- Sr<sub>8</sub>Ni<sub>4</sub>O<sub>15</sub> (C2/m): r²SCAN oxygen p-band centre (occupied states only) -2.02 eV